According to RPBE on rescaled r2SCAN geometries, an unsupported (001) film with a thickness of 1.17 nm, made of MoSi2 (molybdenum disilicide) [I4/mmm] (9 atomic layers, both faces Si-terminated and cut 1.29 Å above the next Mo layer, with 9.7 N atoms/nm² adsorbed in an ordered layer on the top face, 300 K, current along [110]) (remark: not checked against measurements) has a width-normalised ballistic conductance for a chemical potential shift of -0.2 eV of 4.72 G₀/nm, a width-normalised ballistic conductance for a chemical potential shift of -0.1 eV of 5.48 G₀/nm, a width-normalised ballistic conductance for a chemical potential shift of +0.1 eV of 7.29 G₀/nm and a width-normalised ballistic conductance for a chemical potential shift of +0.2 eV of 7.81 G₀/nm.

According to PBEsol on rescaled r2SCAN geometries, an unsupported (110) film with a thickness of 0.83 nm, made of PtAl2 (platinum dialuminide) [Fm-3m] (4 atomic layers, 300 K, current along [001]) (remark: not checked against measurements) has a conductance per unit width in the ballistic limit of 6.73 G₀/nm, a Sharvin conductance per unit cross section GSh/A of 0.626 ×10¹⁵ S/m², an area-normalized ballistic conductance relative to bulk of 0.679 and a fraction of bulk conductivity at the same constant scattering time of 0.477.

At the RPBE on rescaled r2SCAN geometries level, an unsupported (10-10) film with a thickness of 1.68 nm, made of Pd2Si (palladium silicide) [P-62m] (21 atomic layers, both faces Pd-terminated and cut 0.34 Å above the next Si layer, 300 K, current along [1-210]) (remark: not checked against measurements) shows a conductance per unit width in the ballistic limit of 6.19 G₀/nm, a Sharvin conductance per unit cross section GSh/A of 0.281 ×10¹⁵ S/m², an area-normalized ballistic conductance relative to bulk of 0.783 and a fraction of bulk conductivity at the same constant scattering time of 0.569.

At the PBEsol + non-self-consistent spin-orbit coupling on rescaled r2SCAN geometries level, a free-standing 1.87 nm thick (110) film of OsSi [Pm-3m] (9 atomic layers, 300 K, current along [1-10]) (remark: not checked against measurements) shows a width-normalised ballistic conductance for a chemical potential shift of -0.2 eV of 12.6 G₀/nm, a width-normalised ballistic conductance for a chemical potential shift of -0.1 eV of 11.2 G₀/nm, a width-normalised ballistic conductance for a chemical potential shift of +0.1 eV of 7.34 G₀/nm and a width-normalised ballistic conductance for a chemical potential shift of +0.2 eV of 7.06 G₀/nm.

According to PBEsol on rescaled r2SCAN geometries, an unsupported (110) film with a thickness of 0.36 nm, made of Al2Sc [Fd-3m] (3 atomic layers, both faces Al-terminated, 300 K, current along [001]) (remark: not checked against measurements) has a conductance per unit width in the ballistic limit of 3.35 G₀/nm, a Sharvin conductance per unit cross section GSh/A of 0.732 ×10¹⁵ S/m², an area-normalized ballistic conductance relative to bulk of 1.37, a fraction of bulk conductivity at the same constant scattering time of 1.27 and a majority-spin ballistic conductance fraction G_maj/(G_maj + G_min) of 50 %.

According to PBEsol + non-self-consistent spin-orbit coupling on rescaled r2SCAN geometries, an unsupported (112) film with a thickness of 0.66 nm, made of NbP (niobium phosphide) [I41md] (6 atomic layers, unlike faces with the top one Nb-terminated, with 3.4 N atoms/nm² adsorbed in an ordered layer on the top face, 300 K, current along [11-1]) (remark: not checked against measurements; functionals differ widely on its moments; very sensitive to the Fermi level) has a conductance per unit width in the ballistic limit of 1.88 G₀/nm, a Sharvin conductance per unit cross section GSh/A of 0.224 ×10¹⁵ S/m², an area-normalized ballistic conductance relative to bulk of 6.36, a fraction of bulk conductivity at the same constant scattering time of 3.35 and a ballistic conductance normalised by that of the bare film for the same transport direction of 0.602.

At the PBEsol on rescaled r2SCAN geometries level, an unsupported (001) film with a thickness of 0.71 nm, made of Os2Al3 [I4/mmm] (5 atomic layers, both faces Al-terminated and cut 1.26 Å above the next Os layer, 300 K, current along [010]) (remark: not checked against measurements) shows a width-normalised ballistic conductance for a chemical potential shift of -0.2 eV of 7.47 G₀/nm, a width-normalised ballistic conductance for a chemical potential shift of -0.1 eV of 5.55 G₀/nm, a width-normalised ballistic conductance for a chemical potential shift of +0.1 eV of 4.29 G₀/nm and a width-normalised ballistic conductance for a chemical potential shift of +0.2 eV of 4.04 G₀/nm.

At the PBEsol on rescaled r2SCAN geometries level, an unsupported (001) film with a thickness of 0.39 nm, made of W2N (ditungsten nitride) [I41/amd] (6 atomic layers, both faces W-terminated and cut 0.14 Å above the next N layer, 300 K, current along the less conductive in-plane <100> axis) (remark: not checked against measurements) shows a conductance per unit width in the ballistic limit of 2.17 G₀/nm, a Sharvin conductance per unit cross section GSh/A of 0.430 ×10¹⁵ S/m², an area-normalized ballistic conductance relative to bulk of 0.469 and a fraction of bulk conductivity at the same constant scattering time of 0.253.

At the RPBE on rescaled r2SCAN geometries level, an unsupported (110) film with a thickness of 1.3 nm, made of Al3Sc (scandium trialuminide) [Pm-3m] (9 atomic layers, both faces Al-terminated, with 4.2 Cl atoms/nm² adsorbed in an ordered layer on the top face, 300 K, current along [001]) (remark: not checked against measurements) shows a width-normalised ballistic conductance for a chemical potential shift of -0.2 eV of 8.99 G₀/nm, a width-normalised ballistic conductance for a chemical potential shift of -0.1 eV of 9.69 G₀/nm, a width-normalised ballistic conductance for a chemical potential shift of +0.1 eV of 8.46 G₀/nm and a width-normalised ballistic conductance for a chemical potential shift of +0.2 eV of 8.23 G₀/nm.

According to r2SCAN meta-GGA, an unsupported (110) film with a thickness of 1.14 nm, made of Cu (copper) [Fm-3m] (9 atomic layers, with 5.5 N atoms/nm² adsorbed in an ordered layer on the top face, 300 K, current along [1-10]) (remark: not checked against measurements; the adsorbed layer is unstable against desorbing as molecules) has a conductance per unit width in the ballistic limit of 9.34 G₀/nm, a Sharvin conductance per unit cross section GSh/A of 0.636 ×10¹⁵ S/m², an area-normalized ballistic conductance relative to bulk of 0.541, a fraction of bulk conductivity at the same constant scattering time of 0.264 and a ballistic conductance normalised by that of the bare film for the same transport direction of 0.543.

At the RPBE on rescaled r2SCAN geometries level, a free-standing 0.56 nm thick (100) film of PdSi [Pnma] (8 atomic layers, both faces Si-terminated and cut 0.97 Å above the next Pd layer, 300 K, current along [010]) (remark: not checked against measurements) shows a width-normalised ballistic conductance for a chemical potential shift of -0.2 eV of 2.88 G₀/nm, a width-normalised ballistic conductance for a chemical potential shift of -0.1 eV of 2.86 G₀/nm, a width-normalised ballistic conductance for a chemical potential shift of +0.1 eV of 3.82 G₀/nm and a width-normalised ballistic conductance for a chemical potential shift of +0.2 eV of 4.52 G₀/nm.

At the r2SCAN meta-GGA level, an unsupported (0001) film with a thickness of 1.86 nm, made of Ti (titanium) [P63/mmc] (8 atomic layers, 300 K, current along [1-100]) (remark: not checked against measurements; magnetic here, unlike the bulk, perhaps spuriously; functionals differ widely on its moments) shows a conductance per unit width in the ballistic limit of 12.9 G₀/nm, a Sharvin conductance per unit cross section GSh/A of 0.540 ×10¹⁵ S/m², an area-normalized ballistic conductance relative to bulk of 0.909, a fraction of bulk conductivity at the same constant scattering time of 0.815 and a majority-spin ballistic conductance fraction G_maj/(G_maj + G_min) of 58 %.

According to PBEsol + non-self-consistent spin-orbit coupling on rescaled r2SCAN geometries, a free-standing 0.7 nm thick (001) film of Pt2Si [I4/mmm] (5 atomic layers, both faces Si-terminated, 300 K, current along [010]) (remark: not checked against measurements) has a width-normalised ballistic conductance for a chemical potential shift of -0.2 eV of 4.44 G₀/nm, a width-normalised ballistic conductance for a chemical potential shift of -0.1 eV of 5.22 G₀/nm, a width-normalised ballistic conductance for a chemical potential shift of +0.1 eV of 5.31 G₀/nm and a width-normalised ballistic conductance for a chemical potential shift of +0.2 eV of 5.27 G₀/nm.

At the PBEsol on rescaled r2SCAN geometries level, an unsupported (100) film with a thickness of 0.73 nm, made of PtAl [P213] (6 atomic layers, both faces Al/Pt-terminated and cut 0.92 Å above the next Al/Pt layer, with 4.2 O atoms/nm² adsorbed in an ordered layer on the top face, 300 K, current along the less conductive in-plane <100> axis) (remark: not checked against measurements) shows a conductance per unit width in the ballistic limit of 2.87 G₀/nm, a Sharvin conductance per unit cross section GSh/A of 0.305 ×10¹⁵ S/m², an area-normalized ballistic conductance relative to bulk of 1.46, a fraction of bulk conductivity at the same constant scattering time of 0.810 and a ballistic conductance normalised by that of the bare film for the same transport direction of 0.636.

At the PBEsol + non-self-consistent spin-orbit coupling on rescaled r2SCAN geometries level, an unsupported (100) film with a thickness of 0.89 nm, made of TaC (tantalum carbide) [Fm-3m] (4 atomic layers, 300 K, current along [011]) (remark: not checked against measurements) shows a conductance per unit width in the ballistic limit of 11.5 G₀/nm, a Sharvin conductance per unit cross section GSh/A of 1.00 ×10¹⁵ S/m², an area-normalized ballistic conductance relative to bulk of 0.930 and a fraction of bulk conductivity at the same constant scattering time of 0.783.

According to RPBE on rescaled r2SCAN geometries, an unsupported (001) film with a thickness of 1.14 nm, made of TaP (tantalum phosphide) [I41md] (8 atomic layers, unlike faces with the top one Ta-terminated, with 9 O atoms/nm² adsorbed in an ordered layer on the top face, 300 K, current along the less conductive in-plane <100> axis) (remark: not checked against measurements) has a conductance per unit width in the ballistic limit of 4.35 G₀/nm, a Sharvin conductance per unit cross section GSh/A of 0.293 ×10¹⁵ S/m², an area-normalized ballistic conductance relative to bulk of 5.82 and a fraction of bulk conductivity at the same constant scattering time of 5.53.

At the r2SCAN meta-GGA level, an unsupported (0001) film with a thickness of 1.3 nm, made of TaN (tantalum nitride) [P-6m2] (9 atomic layers, both faces Ta-terminated, with 6.7 N atoms/nm² adsorbed in an ordered layer on the top face, 300 K, current along [1-100]) (remark: not checked against measurements; a slightly lower magnetic state may exist) shows a conductance per unit width in the ballistic limit of 6.85 G₀/nm, a Sharvin conductance per unit cross section GSh/A of 0.409 ×10¹⁵ S/m², an area-normalized ballistic conductance relative to bulk of 11.4 and a fraction of bulk conductivity at the same constant scattering time of 9.57.

According to PBEsol on rescaled r2SCAN geometries, an unsupported (10-10) film with a thickness of 1.17 nm, made of Ru (ruthenium) [P63/mmc] (10 atomic layers, both faces Ru-terminated and cut 0.78 Å above the next layer, with 8.7 Cl atoms/nm² adsorbed in an ordered layer on the top face, 300 K, current along [1-210]) (remark: not checked against measurements; functionals differ widely on its moments; the adsorbed atoms are so close that they probably repel and overlap) has a width-normalised ballistic conductance for a chemical potential shift of -0.2 eV of 18.4 G₀/nm, a width-normalised ballistic conductance for a chemical potential shift of -0.1 eV of 17.5 G₀/nm, a width-normalised ballistic conductance for a chemical potential shift of +0.1 eV of 18.6 G₀/nm and a width-normalised ballistic conductance for a chemical potential shift of +0.2 eV of 18.9 G₀/nm.

At the PBEsol + non-self-consistent spin-orbit coupling on rescaled r2SCAN geometries level, an unsupported (111) film with a thickness of 1.77 nm, made of RuSi (ruthenium monosilicide) [Pm-3m] (21 atomic layers, both faces Si-terminated, 300 K, current along [1-21]) (remark: not checked against measurements) shows a conductance per unit width in the ballistic limit of 10.3 G₀/nm, a Sharvin conductance per unit cross section GSh/A of 0.452 ×10¹⁵ S/m², an area-normalized ballistic conductance relative to bulk of 1.04 and a fraction of bulk conductivity at the same constant scattering time of 0.774.

According to PBEsol + non-self-consistent spin-orbit coupling on rescaled r2SCAN geometries, an unsupported (0001) film with a thickness of 4.02 nm, made of Re (rhenium) [P63/mmc] (18 atomic layers, 300 K, current along [11-20]) (remark: not checked against measurements; a lower magnetic state may have been missed) has a conductance per unit width in the ballistic limit of 49.0 G₀/nm, a Sharvin conductance per unit cross section GSh/A of 0.948 ×10¹⁵ S/m², an area-normalized ballistic conductance relative to bulk of 0.975 and a fraction of bulk conductivity at the same constant scattering time of 0.959.

At the RPBE on rescaled r2SCAN geometries level, an unsupported (0001) film with a thickness of 3.02 nm, made of MoP (molybdenum phosphide) [P-6m2] (19 atomic layers, both faces Mo-terminated, with 5.5 F atoms/nm² adsorbed in an ordered layer on the top face, 300 K, current along [1-100]) (remark: not checked against measurements) shows a conductance per unit width in the ballistic limit of 22.5 G₀/nm, a Sharvin conductance per unit cross section GSh/A of 0.573 ×10¹⁵ S/m², an area-normalized ballistic conductance relative to bulk of 0.960, a fraction of bulk conductivity at the same constant scattering time of 0.614 and a ballistic conductance normalised by that of the bare film for the same transport direction of 0.952.

At the PBEsol + non-self-consistent spin-orbit coupling on rescaled r2SCAN geometries level, an unsupported (01-11) film with a thickness of 1.87 nm, made of Ta2N (ditantalum nitride) [P-3m1] (24 atomic layers, both faces Ta-terminated and cut 0.18 Å above the next N layer, 300 K, current along [11-2-3]) (remark: not checked against measurements) shows a conductance per unit width in the ballistic limit of 12.5 G₀/nm, a Sharvin conductance per unit cross section GSh/A of 0.521 ×10¹⁵ S/m², an area-normalized ballistic conductance relative to bulk of 0.648 and a fraction of bulk conductivity at the same constant scattering time of 0.354.

At the RPBE on rescaled r2SCAN geometries level, an unsupported (101) film with a thickness of 0.75 nm, made of CuAl2 (copper dialuminide) [I4/mcm] (12 atomic layers, both faces Al-terminated and cut 0.34 Å above the next Cu layer, with 4.3 O atoms/nm² adsorbed in an ordered layer on the top face, 300 K, current along [1-1-1]) (remark: not checked against measurements) shows a width-normalised ballistic conductance for a chemical potential shift of -0.2 eV of 5.20 G₀/nm, a width-normalised ballistic conductance for a chemical potential shift of -0.1 eV of 4.78 G₀/nm, a width-normalised ballistic conductance for a chemical potential shift of +0.1 eV of 4.64 G₀/nm and a width-normalised ballistic conductance for a chemical potential shift of +0.2 eV of 5.56 G₀/nm.

According to r2SCAN meta-GGA, an unsupported (010) film with a thickness of 1.45 nm, made of TiSi (titanium monosilicide) [Pnma] (8 atomic layers, 300 K, current along [001]) (remark: not checked against measurements) has a conductance per unit width in the ballistic limit of 4.54 G₀/nm, a Sharvin conductance per unit cross section GSh/A of 0.242 ×10¹⁵ S/m², an area-normalized ballistic conductance relative to bulk of 1.04 and a fraction of bulk conductivity at the same constant scattering time of 0.626.